With RPBE//rev-vdW-DF2, we obtain for Rh(C2H4)(acac)(ads) → Rh(C2H4)(ads) + acac(ads) on Rh(111) (acac: acetylacetonate) an Ea from the adsorbed reactant of 0.10 eV.
Calculations on a substrate-free ZrO2 film with a thickness of 8 cation layers, cut parallel to the (110) plane of the polar Pca21 crystal (polar axis c, with 3 H2O taken up on each face per 37 Å² cell) with r2SCAN+rVV10 (remark: not checked against measurements) yield an average metal–OH bond length of surface μ_3-OH of 2.29 Å, an average Bader charge on surface OH groups coordinated to 3 metal atoms of -0.70 e, an average M–H2O bond length for surface H2O coordinated to 1 cation of 2.25 Å and an average Bader charge on surface H2O species coordinated to 1 metal atom of -0.02 e.
Calculations on the transition state of the gas-phase ligand exchange Hf(N(CH3)2)4 + BH3 → HfH(N(CH3)2)3 + BH2N(CH3)2 (singlet path, step 2 of 2) with ωB97X-D3(BJ) yield a r(B–N) for the bond made in the reaction of 1.50 Å and a MBO(B–N) for the bond formed during the reaction of 1.01.
Calculations on a surface Al atom (bonded to 3 N, and to N of the adsorbate; level with the adsorbate-free surface's top heavy atom) beside intact adsorbed NH3 on bare AlN(10-10) (coverage 1.08 per nm²) with HSE06 ΔSCF on r2SCAN+rVV10 geometries (remark: its lab check passed, but had no case like this) yield an Al 2p3/2 BE shift from the substrate signal of 0.44 eV.
With optB88-vdW//r2SCAN+rVV10, we obtain for the reaction Mo(cht)(CO)3 → C10H7MoO3* + H* (by C-H scission, on the surface's metal atoms; Mo(cht)(CO)3 = tricarbonyl(cycloheptatriene)molybdenum) at a full inhibitor layer of acetic acid (bound by AcOH → C2H3O2* + ½ H2; 5.6 per nm²) on bare TiN(100) surface (1.78 nm² cell) (remark: not checked against measurements; from a constrained structure, not a true saddle) a ΔE‡ relative to the separated reactants of 3.31 eV, a barrier height measured from the adsorbed state of 4.05 eV and a change in transition-state energy due to the inhibitor (inhibited − uninhibited, most favorable site on each) of 3.76 eV.
With ωB97M-V//ωB97X-D3(BJ), we obtain for gaseous HfCl3(NH3) (name: amminetrichlorohafnium) a ΔE for cation relaxation from the neutral equilibrium structure of -0.98 eV and an anion energy change on optimisation from the neutral molecule's geometry of -0.33 eV.
With HSE06 on r2SCAN geometries, we obtain for an O atom (bonded to 3 Ga at 1.86 to 1.93 Å) in Ga2O3 in the amorphous state (defect-free, quenched sample 4) (remark: such values missed their lab check; a learned potential made the glass) a C_Q(¹⁷O) of 5.94 MHz.
With DFT (r2SCAN), we obtain for a free-standing (110) slab, 0.65 nm thick, of ZrN in Fm-3m, No. 225 (4 atomic layers) (remark: magnetic here, unlike the bulk, perhaps spuriously) a separation of atomic planes 1 and 2 from the top after relaxation of 1.482 Å, a separation of atomic planes 2 and 3 from the top after relaxation of 1.729 Å and a separation of atomic planes 3 and 4 from the top after relaxation of 1.482 Å.
Calculations on one Ir atom on free-standing monolayer 1H-MoS2 with a vacancy of one Mo and three of its S neighbours (cut from the upper face) with HSE06+rVV10 on r2SCAN+rVV10 geometries (remark: the same calculation in r2SCAN+rVV10 missed its lab check; the top is a crossing of two electronic states) yield a saddle-point energy for permeation relative to the free atom of -7.79 eV and a relative energy of the pass-through transition state (zero: adatom on pristine sheet) of -4.76 eV.
With rev-vdW-DF2, we obtain for Cu in place of one Si atom in the top plane of the Ni/Si-terminated NiSi(010) surface (axes b < a < c) (remark: this method missed its lab check on pure metals) a substitution energy of Cu for Si relative to bulk Cu and bulk Si of 0.93 eV and an E_seg (vs. equivalent site 5.0 Å deep, negative when this site is preferred) of -0.32 eV.
With DFT (r2SCAN), we obtain for YHg in Pm-3m (r2SCAN structure) a G/A (ballistic) across (001) of 0.527 ×10¹⁵ S/m², a G/A (ballistic) across (110) of 0.604 ×10¹⁵ S/m² and a G/A (ballistic) across (111) of 0.628 ×10¹⁵ S/m².
Calculations on the reaction MoO2Br2 → MoO2Br* + Br* at a full inhibitor layer of acetic acid (bound by AcOH → C2H3O* + O* + ½ H2; 3.9 per nm²), less one molecule per cell, on pristine Mo(110) (1.54 nm² cell) with r2SCAN+rVV10 (remark: an unconfirmed saddle) yield a min of the two reacting Mo-Br distances at the TS of 3.08 Å, a TS Mo···Br distance, longer reacting contact of 3.54 Å and a reacting Mo–Mo distance in the transition state of 4.23 Å.